Calculated properties

Within r²SCAN, O adsorbed on monolayer Pd on Rh/Ir(111) under +1% strain is found to have an adsorption energy of atomic oxygen at 1/4 monolayer coverage of -1.10 eV, an energy of adsorption of additional oxygen from 1/4 up to 1/2 monolayer coverage of -0.594 eV, an adsorption energy E_ads of the O added between 1/2 and 1 ML of 0.547 eV and a work function change at 1/4 ML of 0.81 eV. oxygen on Hf(0001) at +3% strain was studied in the mean of r²SCAN and BEEF-vdW, where its adsorption energy of atomic oxygen at 1/4 monolayer coverage equals -6.32 eV, its energy of adsorption of additional oxygen from 1/4 up to 1/2 monolayer coverage equals -6.15 eV, its ω_⊥ of adsorbed O at θ = 1/4 ML equals 429 1/cm and its energy change ΔE for reversing the order of the top two layers beneath an oxygen adlayer equals 0.00 eV per atom.